Relaxed structures from a DFT study of these cases:
- an N dangling bond (backed by two Si and one Ga) with added F near the interface of Si3N4 on the polar faces of Al0.25Ga0.75N
- an N dangling bond (backed by two Si and one Ga) near the interface of Si3N4 on the polar faces of Al0.25Ga0.75N

They can include metastable forms and reference structures, such as a clean host or a free molecule. Learned potentials proposed many of the starting structures, and made any amorphous part.

A periodic cell (Al20FGa55H20N146Si50, charge +1, net moment 1 μB), relaxed in r2SCAN:
292
Lattice="11.4786 0 0 -0.4415 11.4701 0 -0.3003 -0.2072 23.7841" pbc="T T T"
H 7.293 10.279 0.013
N 10.196 1.199 0.467
N 0.039 6.629 0.547
N 9.17 4.406 0.68
N 6.991 1.972 0.766
N 3.833 2.714 0.831
N 0.747 3.519 0.839
N 6.088 5.021 0.767
N 2.13 8.891 0.824
N 10.564 9.673 0.806
N 4.302 11.08 0.77
N 1.638 0.41 0.925
N 3.103 5.799 0.938
N 8.302 7.364 0.92
N 5.246 8.037 0.9
N 7.47 10.413 0.997
Ga 8.738 2.493 1.239
Al 0.408 1.67 1.345
Ga 10.138 7.855 1.332
Al 9.251 10.958 1.302
Ga 6.54 0.269 1.412
Ga 3.359 0.888 1.428
Ga 5.692 3.179 1.392
Ga 10.948 4.867 1.402
Ga 7.832 5.566 1.448
Al 4.765 6.265 1.445
Ga 1.796 7.045 1.368
Al 0.843 10.179 1.393
Ga 2.58 4.093 1.454
Ga 6.986 8.625 1.542
Ga 3.904 9.325 1.483
N 8.794 2.5 3.241
N 9.232 10.92 3.218
N 0.365 1.736 3.26
N 5.673 3.305 3.347
N 10.969 4.831 3.31
N 10.106 7.83 3.287
N 0.868 10.058 3.302
N 6.536 0.19 3.361
N 3.5 0.936 3.369
N 2.584 4.04 3.397
N 7.83 5.532 3.366
N 4.834 6.315 3.363
N 1.742 7.099 3.361
N 6.953 8.599 3.447
N 3.905 9.306 3.408
Ga 1.695 0.422 3.899
Ga 10.1 1.222 3.922
Ga 7.004 1.995 3.924
Ga 9.205 4.269 3.943
Al 3.053 5.816 3.906
Ga 10.557 9.638 3.916
Ga 3.915 2.732 3.969
Ga 0.812 3.499 3.95
Al 6.093 5.04 3.967
Ga -0.025 6.597 3.978
Ga 8.336 7.327 3.968
Al 5.222 8.063 4.007
Al 2.145 8.843 3.982
Ga 7.463 10.418 3.962
Ga 4.353 11.125 4.025
N 3.018 5.827 5.826
N 1.714 0.421 5.869
N 10.098 1.197 5.872
N 7.002 1.931 5.897
N 3.918 2.718 5.909
N 0.79 3.514 5.907
N 9.261 4.273 5.893
N 6.119 5.018 5.854
N -0.019 6.539 5.929
N 8.342 7.335 5.904
N 5.202 8.108 5.888
N 2.178 8.832 5.883
N 10.55 9.634 5.869
N 7.434 10.43 5.917
N 4.383 11.102 5.98
Al 6.559 0.187 6.525
Ga 3.466 0.936 6.547
Ga 0.394 1.687 6.505
Ga 8.774 2.47 6.5
Ga 5.686 3.233 6.524
Ga 2.602 4.03 6.474
Al 10.994 4.779 6.493
Ga 7.885 5.534 6.487
Ga 4.789 6.297 6.508
Al 1.741 7.074 6.466
Ga 10.118 7.856 6.504
Ga 6.986 8.618 6.498
Al 3.903 9.34 6.521
Ga 0.847 10.114 6.544
Ga 9.222 10.889 6.534
N 6.551 0.184 8.435
N 2.665 3.981 8.422
N 11.009 4.761 8.392
N 7.849 5.523 8.432
N 1.755 7.067 8.352
N 10.108 7.893 8.443
N 6.961 8.592 8.447
N 3.934 9.294 8.416
N 3.435 0.969 8.517
N 0.428 1.618 8.46
N 8.779 2.465 8.452
N 5.659 3.252 8.487
N 4.853 6.286 8.469
N 0.865 10.144 8.528
N 9.226 10.879 8.494
Ga 0.897 3.434 8.965
Ga 9.215 4.273 8.995
Al 6.128 5.002 9.043
Ga -0.018 6.605 8.956
Ga 8.334 7.332 9.009
Al 5.239 8.059 9.027
Ga 10.112 1.197 9.093
Ga 7 1.964 9.089
Al 3.924 2.725 9.081
Ga 3.042 5.785 9.068
Ga 2.169 8.807 9.132
Ga 7.441 10.373 9.075
Ga 4.321 11.1 9.055
Al 1.736 0.409 9.154
Ga 10.574 9.654 9.184
N 0.889 3.359 10.884
N 6.171 4.969 10.945
N -0.02 6.634 10.869
N 8.369 7.346 10.929
N 5.234 8.056 10.92
N 3.933 2.728 10.987
N 9.253 4.272 10.959
N 3.002 5.809 11.011
N 7.447 10.373 11.044
N 4.273 11.01 11
N 1.708 0.407 11.107
N 10.099 1.251 11.061
N 7.07 1.949 11.072
N 2.185 8.73 11.11
Ga 11.093 4.771 11.201
N 10.573 9.701 11.229
Ga 4.808 6.239 11.546
Ga 6.478 0.127 11.575
Al 0.394 1.698 11.586
Al 8.82 2.539 11.579
Ga 5.691 3.202 11.618
Ga 7.909 5.583 11.565
Ga 10.133 7.835 11.598
Ga 7.003 8.557 11.563
Al 3.934 9.222 11.601
Ga 3.505 0.941 11.689
Ga 2.592 4.03 11.717
Al 1.652 6.951 11.742
Ga 9.15 10.977 11.727
Ga 0.97 10.069 11.864
F 0.875 5.093 12.597
H 0.304 1.871 13.193
H 3.838 1.146 13.288
N 6.087 -0.043 13.406
N 8.95 2.915 13.404
N 8.128 5.735 13.492
N 5.042 6.094 13.454
N 10.062 7.635 13.504
N 7.021 8.244 13.461
N 2.989 4.265 13.614
N 1.43 7.236 13.633
N 4.091 8.705 13.569
N 5.572 3.124 13.733
N 9.024 -0.026 13.819
N 1.608 9.911 13.834
H 4.343 9.648 13.916
H 0.069 3.093 14.03
H 6.543 3.349 13.971
Si 9.04 4.482 14.041
Si 8.432 7.379 14.03
Si 5.507 7.606 14.05
Si 4.572 4.641 14.202
N 10.884 5.008 14.164
Si -0.107 6.858 14.276
Si 2.421 8.429 14.346
Si 5.553 1.308 14.392
H 9.316 10.943 14.371
Si 6.941 11.164 14.476
Si 8.817 1.67 14.56
N 0.168 3.894 14.717
Si 2.12 4.035 15.033
N 7.235 1.362 15.113
Si 0.88 10.668 15.111
N 1.446 0.896 15.355
N 10.657 10.667 15.562
N 4.607 0.505 15.748
N 3.206 2.807 15.711
N 8.915 4.25 15.726
N 8.476 7.875 15.726
N 10.105 1.883 15.751
N 5.686 7.655 15.768
N 6.565 10.182 15.79
N 4.673 4.841 15.937
N -0.363 6.896 15.985
N 2.802 8.092 16.035
Si 2.961 1.225 16.126
Si 10.393 3.51 16.127
Si -0.132 0.829 16.169
N 1.902 5.304 16.226
H 8.695 5.073 16.277
Si 7.027 8.6 16.3
Si 4.45 3.36 16.828
Si 9.785 7.641 16.817
Si 4.37 7.96 16.764
N 1.303 10.109 16.761
Si 5.249 10.902 16.771
H 6.362 2.115 16.909
Si 3.418 5.429 17.045
Si 0.488 5.801 17.062
Si -0.352 10.233 17.185
N 4.248 9.61 17.398
N 11.048 4.237 17.471
Si 2.51 9.212 17.466
N 5.619 2.385 17.56
H 6.819 6.064 17.707
N 2.575 1.378 17.784
N 10.31 8.96 17.841
N -0.165 0.354 17.879
N 6.834 0.157 18.021
N 3.429 4.045 18.049
N 9.395 6.464 17.983
N 4.038 6.723 17.953
N 7.088 8.788 18.012
H 2.137 0.599 18.249
N 0.607 6.76 18.495
Si 7.92 6.021 18.684
Si 7.353 10.393 18.733
H 8.632 2.19 18.807
Si 2.637 2.757 18.795
Si 5.874 1.302 18.996
N 9.632 2.236 18.972
Si 10.039 3.911 18.959
N 8.346 4.454 19.223
N 2.089 8.88 19.195
Si 10.344 0.71 19.297
Si 10.561 6.545 19.274
N 8.956 10.706 19.376
Si 10.094 9.335 19.541
Si 6.492 8.155 19.581
Si 4.266 6.299 19.681
N 4.952 -0.042 19.797
N 1.268 3.05 19.826
Si 1.61 7.297 19.834
N 3.794 2.326 19.965
N 5.414 4.924 20.011
N 10.924 5 19.952
N 7.483 6.89 20.124
N 4.881 7.948 20.119
N 6.384 2.5 20.207
N 2.566 5.885 20.156
N 9.886 7.804 20.204
N 6.622 9.786 20.169
Si 7.087 4.07 20.306
N 2.126 0.344 20.356
Si 1.704 10.09 20.448
Si 1.123 4.676 20.491
N -0.04 9.915 20.488
Si 3.758 0.766 20.649
Si 4.875 3.393 20.604
Si 4.764 9.762 20.654
Si 1.11 1.615 20.915
N 10.973 0.95 21.007
H -0.393 10.732 21.006
N 0.697 7.389 21.436
Si 8.678 7.402 21.35
H 0.159 8.255 21.402
N 3.122 9.897 21.53
Si 7.241 10.13 21.772
N 8.347 0.317 22.012
N 7.336 4.332 22.038
N 0.766 4.845 22.197
N 9.534 6.048 22.226
N 8.186 8.784 22.182
N 4.061 0.958 22.324
N 4.496 3.661 22.261
N 5.514 10.172 22.252
H 7.55 0.855 22.377
Si 9.794 1.27 22.387
N 1.661 2.314 22.393
N 10.101 3.051 22.376
H 5.462 6.148 22.398
Si -0.172 6.256 22.522
Si 8.948 4.416 22.695
Si 5.754 4.758 22.804
Si 4.037 10.843 22.81
Si 3.415 2.425 22.899
Si 0.362 3.361 22.904
H 1.909 8.658 23.587
H 10.206 9.441 23.566
H 7.939 7.305 23.694
H 4.978 7.886 23.664

A periodic cell (Al20FGa55H20N146Si50, charge +2), relaxed in HSE06:
292
Lattice="11.4786 0 0 -0.4415 11.4701 0 -0.3003 -0.2072 23.7841" pbc="T T T"
H 7.338 10.266 0.015
N 10.2 1.201 0.472
N 0.038 6.631 0.547
N 9.174 4.408 0.684
N 6.997 1.974 0.791
N 3.835 2.715 0.831
N 0.75 3.521 0.844
N 6.089 5.023 0.768
N 2.13 8.894 0.837
N 10.568 9.675 0.821
N 4.306 11.077 0.764
N 1.641 0.412 0.949
N 8.308 7.365 0.93
N 5.25 8.038 0.91
N 3.102 5.802 0.973
N 7.479 10.41 1.002
Ga 8.745 2.495 1.243
Ga 10.142 7.856 1.34
Al 9.258 10.961 1.313
Ga 6.548 0.264 1.406
Ga 3.367 0.889 1.428
Al 0.412 1.674 1.353
Ga 5.693 3.183 1.391
Ga 10.951 4.869 1.403
Ga 7.834 5.567 1.449
Ga 1.792 7.05 1.374
Al 0.846 10.183 1.41
Ga 2.581 4.09 1.46
Al 4.768 6.267 1.452
Ga 6.99 8.625 1.547
Ga 3.907 9.325 1.485
N 9.238 10.923 3.229
N 0.369 1.745 3.271
N 8.802 2.506 3.25
N 5.675 3.309 3.348
N 10.972 4.836 3.316
N 10.112 7.831 3.299
N 0.872 10.063 3.317
N 6.54 0.19 3.359
N 3.508 0.94 3.371
N 2.585 4.04 3.407
N 7.837 5.534 3.372
N 4.841 6.32 3.37
N 1.74 7.104 3.372
N 3.91 9.31 3.412
N 6.959 8.603 3.453
Ga 1.703 0.429 3.893
Ga 10.106 1.225 3.921
Ga 7.007 1.996 3.909
Ga 9.212 4.273 3.948
Al 3.056 5.821 3.895
Ga 10.56 9.639 3.919
Ga 3.92 2.736 3.967
Ga 0.812 3.509 3.957
Al 6.097 5.042 3.964
Ga -0.023 6.597 3.988
Ga 8.339 7.332 3.968
Al 5.227 8.068 4.007
Al 2.152 8.846 3.984
Ga 7.466 10.423 3.96
Ga 4.359 11.129 4.021
N 3.023 5.833 5.825
N 1.719 0.432 5.87
N 10.109 1.199 5.875
N 7.003 1.935 5.888
N 3.922 2.723 5.91
N 0.791 3.525 5.927
N 9.267 4.279 5.912
N 6.12 5.023 5.852
N 8.348 7.345 5.907
N 5.21 8.113 5.891
N 2.183 8.839 5.888
N 10.555 9.637 5.875
N 7.44 10.436 5.919
N -0.015 6.54 5.951
N 4.387 11.11 5.978
Al 6.564 0.191 6.516
Ga 3.472 0.942 6.539
Ga 0.4 1.693 6.501
Ga 8.775 2.463 6.478
Ga 5.691 3.236 6.511
Ga 2.611 4.038 6.461
Al 10.998 4.784 6.515
Ga 7.881 5.546 6.469
Ga 4.793 6.305 6.497
Al 1.751 7.081 6.457
Ga 10.123 7.863 6.504
Ga 6.991 8.627 6.492
Al 3.913 9.347 6.511
Ga 0.852 10.124 6.532
Ga 9.227 10.893 6.531
N 6.558 0.187 8.431
N 8.774 2.448 8.431
N 2.682 3.993 8.418
N 7.834 5.541 8.415
N 1.77 7.083 8.352
N 6.971 8.6 8.447
N 3.947 9.306 8.41
N 3.442 0.976 8.514
N 0.437 1.631 8.47
N 5.668 3.257 8.48
N 11.008 4.768 8.457
N 4.851 6.297 8.466
N 10.118 7.901 8.454
N 0.869 10.156 8.522
N 9.232 10.886 8.497
Ga 9.153 4.256 8.937
Ga 0.006 6.646 8.943
Ga 0.94 3.424 8.956
Al 6.119 5.011 9.031
Ga 8.337 7.34 9.002
Al 5.248 8.068 9.017
Ga 4.331 11.11 9.043
Al 1.744 0.416 9.148
Ga 10.117 1.203 9.084
Ga 6.998 1.962 9.076
Al 3.937 2.73 9.067
Ga 3.051 5.796 9.057
Ga 2.187 8.837 9.101
Ga 7.446 10.38 9.07
Ga 10.581 9.668 9.18
N 0.905 3.428 10.908
N 9.201 4.257 10.899
Ga 11.016 4.77 10.92
N 6.162 4.976 10.937
N 0.02 6.609 10.898
N 8.387 7.345 10.926
N 5.244 8.062 10.915
N 3.934 2.74 10.979
N 2.991 5.824 11.015
N 7.455 10.377 11.047
N 4.283 11.023 10.99
N 1.706 0.427 11.097
N 10.109 1.263 11.053
N 7.066 1.95 11.064
N 2.199 8.775 11.086
N 10.582 9.698 11.23
Ga 7.903 5.584 11.537
Ga 4.812 6.251 11.539
Ga 6.484 0.133 11.577
Al 0.4 1.726 11.586
Al 8.813 2.534 11.557
Ga 5.694 3.206 11.607
Ga 10.147 7.831 11.601
Ga 7.017 8.558 11.559
Al 3.954 9.242 11.587
Ga 3.506 0.944 11.679
Ga 2.625 4.032 11.693
Al 1.695 7.039 11.676
Ga 9.16 10.985 11.716
Ga 0.967 10.094 11.859
F 0.191 4.744 12.836
H 0.319 1.852 13.191
H 3.783 1.129 13.276
N 6.085 -0.023 13.408
N 8.967 2.903 13.391
N 5.03 6.081 13.444
N 8.165 5.724 13.462
N 10.073 7.613 13.507
N 7.025 8.213 13.453
N 2.896 4.308 13.609
N 1.438 7.166 13.585
N 4.089 8.689 13.555
N 5.526 3.122 13.731
N 9.025 -0.023 13.825
N 1.572 9.851 13.834
H 4.329 9.626 13.919
H 6.483 3.377 13.984
Si 9.014 4.451 14.03
Si 8.436 7.365 14.035
Si 5.507 7.59 14.044
N 11.059 4.923 14.098
H 0.098 3.017 14.164
Si 4.513 4.645 14.19
Si -0.087 6.922 14.306
Si 2.427 8.391 14.328
Si 5.564 1.319 14.407
H 9.313 10.944 14.379
Si 6.938 11.174 14.478
Si 8.831 1.662 14.56
N 0.209 3.842 14.811
N 7.243 1.377 15.108
Si 2.13 4.025 15.081
Si 0.88 10.641 15.117
N 1.456 0.87 15.353
N 10.658 10.66 15.563
N 4.612 0.511 15.744
N 3.213 2.799 15.699
N 8.98 4.298 15.704
N 8.474 7.861 15.725
N 10.113 1.881 15.755
N 5.687 7.649 15.758
N 6.563 10.181 15.782
N 4.628 4.843 15.921
N -0.381 6.862 15.984
N 2.801 8.069 16.017
Si 2.965 1.216 16.126
Si -0.124 0.816 16.171
Si 10.389 3.497 16.176
H 8.743 5.111 16.259
N 1.887 5.296 16.255
Si 7.024 8.599 16.295
Si 4.444 3.361 16.827
Si 9.779 7.631 16.827
Si 4.371 7.951 16.753
N 1.297 10.085 16.756
Si 5.248 10.899 16.77
H 6.357 2.107 16.909
Si 3.404 5.432 17.059
Si 0.469 5.785 17.088
Si -0.355 10.226 17.19
N 4.237 9.601 17.369
N 5.611 2.383 17.55
N 11.04 4.229 17.51
Si 2.508 9.193 17.46
H 6.827 6.058 17.714
N 2.565 1.388 17.775
N 10.303 8.952 17.837
N -0.162 0.349 17.876
N 6.813 0.156 18.015
N 9.402 6.453 17.991
N 4.038 6.726 17.953
N 7.083 8.791 18.005
N 3.434 4.042 18.052
H 2.134 0.609 18.247
N 0.6 6.762 18.498
Si 7.926 6.019 18.697
Si 7.344 10.398 18.726
Si 2.646 2.754 18.803
Si 5.851 1.31 18.995
H 8.627 2.201 18.967
N 9.639 2.238 18.974
Si 10.043 3.914 18.991
N 8.355 4.458 19.247
N 2.093 8.873 19.188
Si 10.35 0.708 19.301
Si 10.562 6.548 19.292
N 8.953 10.709 19.363
Si 10.086 9.337 19.535
Si 6.493 8.158 19.578
Si 4.269 6.304 19.684
N 4.953 -0.049 19.792
N 1.289 3.058 19.839
Si 1.607 7.296 19.832
N 3.823 2.304 19.945
N 5.413 4.927 20.021
N 10.934 5.008 19.971
N 7.48 6.892 20.125
N 4.883 7.953 20.111
N 6.39 2.509 20.198
N 2.567 5.889 20.152
N 9.877 7.811 20.208
N 6.624 9.788 20.163
N 2.124 0.348 20.345
Si 7.082 4.083 20.317
Si 1.706 10.092 20.432
Si 1.135 4.684 20.503
N -0.038 9.919 20.463
Si 4.881 3.387 20.606
Si 4.767 9.767 20.648
Si 3.759 0.749 20.652
Si 1.115 1.618 20.918
N 10.979 0.948 21.011
H -0.387 10.731 20.988
N 0.685 7.383 21.421
Si 8.67 7.404 21.354
H 0.144 8.245 21.378
N 3.124 9.912 21.514
Si 7.24 10.129 21.767
N 8.357 0.31 22.018
N 7.334 4.335 22.045
N 0.772 4.846 22.206
N 9.53 6.049 22.228
N 8.174 8.78 22.185
N 5.514 10.174 22.241
N 4.058 0.957 22.323
N 4.495 3.654 22.258
H 7.559 0.853 22.365
Si 9.801 1.267 22.396
N 1.661 2.313 22.398
N 10.103 3.049 22.383
H 5.447 6.144 22.399
Si -0.179 6.251 22.518
Si 8.948 4.416 22.701
Si 5.749 4.756 22.803
Si 4.04 10.844 22.804
Si 3.414 2.423 22.899
Si 0.361 3.36 22.908
H 1.9 8.669 23.602
H 10.217 9.448 23.584
H 7.95 7.31 23.705
H 4.984 7.879 23.675

A periodic cell (Al20FGa55H20N146Si50, charge +1, net moment 1 μB), relaxed in HSE06:
292
Lattice="11.4786 0 0 -0.4415 11.4701 0 -0.3003 -0.2072 23.7841" pbc="T T T"
H 7.286 10.301 0.019
N 10.198 1.207 0.468
N 0.039 6.635 0.537
N 9.173 4.414 0.679
N 6.99 1.982 0.797
N 3.831 2.718 0.833
N 0.75 3.525 0.837
N 6.086 5.029 0.77
N 2.123 8.901 0.843
N 10.561 9.682 0.823
N 4.303 11.08 0.769
N 8.302 7.373 0.922
N 5.242 8.043 0.915
N 1.635 0.417 0.954
N 3.098 5.807 0.967
N 7.468 10.42 1.004
Ga 8.742 2.5 1.238
Ga 10.137 7.86 1.332
Al 9.249 10.969 1.31
Ga 6.538 0.275 1.419
Ga 3.361 0.895 1.433
Al 0.404 1.68 1.352
Ga 5.686 3.191 1.397
Ga 10.951 4.874 1.395
Ga 7.831 5.574 1.445
Ga 1.787 7.053 1.374
Al 0.837 10.19 1.417
Ga 2.577 4.096 1.459
Al 4.761 6.27 1.457
Ga 6.985 8.631 1.546
Ga 3.899 9.331 1.492
N 8.789 2.512 3.249
N 9.224 10.932 3.229
N 0.355 1.753 3.269
N 10.961 4.843 3.309
N 10.099 7.837 3.293
N 0.859 10.071 3.325
N 6.525 0.2 3.368
N 3.492 0.95 3.38
N 5.659 3.317 3.357
N 2.573 4.049 3.406
N 7.822 5.543 3.368
N 4.824 6.325 3.377
N 1.73 7.109 3.372
N 3.895 9.317 3.419
N 6.945 8.609 3.453
Ga 1.685 0.441 3.904
Ga 10.094 1.236 3.929
Ga 6.995 2.007 3.92
Ga 9.199 4.281 3.944
Al 3.039 5.825 3.913
Ga 10.544 9.644 3.922
Ga 3.902 2.749 3.983
Ga 0.799 3.516 3.958
Al 6.084 5.05 3.972
Ga -0.036 6.605 3.987
Ga 8.327 7.338 3.973
Al 5.212 8.074 4.012
Al 2.136 8.85 3.992
Ga 7.451 10.43 3.964
Ga 4.343 11.138 4.029
N 2.997 5.833 5.845
N 1.693 0.448 5.881
N 10.091 1.215 5.883
N 6.982 1.947 5.897
N 3.893 2.739 5.929
N 0.77 3.534 5.918
N 9.245 4.289 5.898
N 6.1 5.032 5.861
N -0.035 6.551 5.941
N 8.33 7.351 5.911
N 5.188 8.117 5.895
N 2.162 8.842 5.896
N 10.532 9.643 5.876
N 7.418 10.444 5.919
N 4.365 11.118 5.984
Al 6.544 0.201 6.523
Ga 0.379 1.719 6.534
Ga 8.757 2.483 6.496
Ga 5.666 3.247 6.526
Ga 2.569 4.042 6.504
Al 10.976 4.793 6.508
Ga 7.866 5.549 6.485
Ga 4.768 6.309 6.51
Al 1.721 7.084 6.479
Ga 10.107 7.866 6.519
Ga 6.971 8.634 6.498
Al 3.891 9.353 6.517
Ga 0.829 10.136 6.535
Ga 9.206 10.905 6.532
Ga 3.449 0.951 6.551
N 6.533 0.198 8.433
N 8.751 2.478 8.443
N 10.978 4.781 8.41
N 7.815 5.542 8.426
N 1.73 7.079 8.377
N 6.94 8.608 8.448
N 3.92 9.312 8.412
N 3.419 0.983 8.521
N 0.409 1.673 8.505
N 5.629 3.268 8.494
N 2.612 3.992 8.473
N 4.817 6.297 8.481
N 10.098 7.901 8.465
N 0.844 10.174 8.514
N 9.206 10.898 8.488
Ga 9.177 4.287 8.99
Al 6.101 5.019 9.046
Ga -0.041 6.602 8.992
Ga 8.31 7.345 9.004
Al 5.218 8.072 9.023
Ga 10.084 1.216 9.095
Ga 6.978 1.978 9.079
Al 3.895 2.737 9.081
Ga 0.835 3.488 9.068
Ga 3.015 5.796 9.082
Ga 2.151 8.844 9.098
Ga 7.424 10.39 9.074
Ga 4.307 11.116 9.052
Al 1.712 0.436 9.154
Ga 10.556 9.681 9.174
N 9.167 4.282 10.922
N -0.021 6.64 10.926
N 8.343 7.359 10.92
N 5.204 8.056 10.918
N 10.064 1.274 11.046
N 3.897 2.742 11
N 0.798 3.48 11.049
N 6.125 4.987 10.954
N 7.428 10.385 11.043
N 4.262 11.024 10.998
N 1.68 0.438 11.087
N 7.031 1.959 11.061
N 2.954 5.808 11.065
N 2.174 8.784 11.072
N 10.556 9.739 11.198
Ga 10.931 4.86 11.382
Ga 6.464 0.14 11.58
Al 0.345 1.705 11.629
Al 8.782 2.552 11.567
Ga 5.669 3.212 11.604
Ga 7.868 5.601 11.572
Ga 4.78 6.25 11.558
Ga 10.092 7.893 11.589
Ga 6.979 8.571 11.556
Al 3.921 9.244 11.591
Ga 3.471 0.93 11.694
Ga 2.577 4.008 11.691
Al 1.656 7.06 11.673
Ga 9.13 11.004 11.744
Ga 0.937 10.1 11.854
H 0.267 1.602 13.22
H 3.725 1.113 13.275
N 6.104 -0.008 13.415
N 8.954 2.916 13.381
F 0.518 4.545 13.43
N 10.749 5.292 13.39
N 6.966 8.228 13.443
N 8.144 5.749 13.487
N 4.969 6.077 13.476
N 9.981 7.843 13.494
N 1.395 7.14 13.558
N 4.055 8.669 13.551
N 5.586 3.125 13.745
N 2.983 4.187 13.737
N 9.031 -0.023 13.802
N 1.566 9.804 13.805
H 6.571 3.356 13.919
H 4.269 9.604 13.932
Si 9.157 4.506 13.956
Si 8.397 7.405 14.015
Si -0.218 6.914 14.14
Si 5.474 7.603 14.052
Si 4.636 4.628 14.281
Si 2.388 8.341 14.318
Si 5.637 1.323 14.441
H 9.337 10.969 14.362
H 0.458 2.625 14.461
Si 6.966 11.169 14.479
Si 8.851 1.688 14.565
N 7.267 1.37 15.133
Si 0.908 10.586 15.105
N 1.591 0.775 15.34
N 0.584 3.188 15.307
Si 2.117 3.903 15.268
N 10.69 10.699 15.516
N 9.19 4.311 15.622
N 3.385 2.781 15.688
N 8.456 7.855 15.716
N 4.68 0.496 15.756
N 10.053 1.814 15.791
N 5.682 7.654 15.759
N 6.585 10.175 15.786
N -0.397 6.813 15.875
N 4.738 4.854 15.988
N 2.808 8.047 16.009
Si -0.042 0.874 16.104
Si 3.056 1.183 16.113
Si 10.564 3.429 16.117
H 9.039 5.132 16.193
N 1.939 5.288 16.286
Si 7.029 8.59 16.299
N 1.269 10.014 16.745
Si 9.795 7.613 16.766
Si 4.37 7.953 16.754
Si 5.28 10.88 16.779
H 6.429 2.065 16.929
Si 4.563 3.368 16.87
Si 0.458 5.776 17.034
Si 3.45 5.424 17.084
Si -0.379 10.247 17.14
N 4.233 9.6 17.365
N 11.026 4.265 17.509
Si 2.499 9.173 17.453
N 5.702 2.369 17.581
H 6.813 6.068 17.708
N -0.116 0.366 17.846
N 2.607 1.393 17.752
N 10.287 8.957 17.78
N 6.842 0.137 18.028
N 3.491 4.013 18.049
N 9.398 6.467 17.96
N 4.059 6.73 17.966
N 7.077 8.785 18.009
H 2.008 0.666 18.118
N 0.594 6.779 18.45
H 8.712 2.183 18.617
Si 7.93 6.02 18.666
Si 7.373 10.383 18.729
Si 2.676 2.739 18.802
Si 10.054 3.927 18.949
Si 5.905 1.294 19.022
N 9.656 2.244 18.981
N 8.355 4.46 19.222
N 2.115 8.862 19.187
Si 10.377 0.719 19.264
Si 10.565 6.546 19.25
N 8.984 10.71 19.336
Si 10.109 9.33 19.486
Si 6.505 8.15 19.58
Si 4.277 6.309 19.694
N 4.985 -0.049 19.81
N 1.309 3.054 19.824
Si 1.601 7.289 19.798
N 3.834 2.304 19.963
N 5.417 4.925 20.029
N 10.937 5.015 19.96
N 2.563 5.883 20.124
N 7.496 6.885 20.114
N 4.897 7.953 20.129
N 6.403 2.507 20.225
N 9.891 7.812 20.178
N 6.65 9.779 20.171
N 2.143 0.346 20.34
Si 7.102 4.081 20.31
N -0.021 9.916 20.43
Si 1.721 10.088 20.417
Si 1.133 4.681 20.481
Si 4.896 3.383 20.617
Si 3.775 0.745 20.655
Si 4.786 9.763 20.656
Si 1.131 1.617 20.905
H -0.379 10.728 20.948
N 10.994 0.955 20.992
Si 8.691 7.401 21.333
N 0.694 7.381 21.404
H 0.15 8.242 21.358
N 3.14 9.915 21.512
Si 7.263 10.117 21.773
N 8.373 0.3 22.013
N 7.342 4.342 22.043
N 0.781 4.843 22.192
N 9.541 6.049 22.218
N 8.197 8.768 22.185
H 7.571 0.848 22.337
N 4.067 0.956 22.33
N 4.502 3.656 22.268
N 5.531 10.17 22.252
Si 9.813 1.27 22.375
N 1.668 2.311 22.392
N 10.108 3.051 22.38
H 5.454 6.148 22.401
Si -0.17 6.25 22.499
Si 8.956 4.421 22.694
Si 5.756 4.76 22.803
Si 4.051 10.844 22.806
Si 3.419 2.424 22.899
Si 0.368 3.361 22.898
H 1.891 8.68 23.607
H 10.211 9.456 23.586
H 7.946 7.324 23.697
H 4.972 7.883 23.68
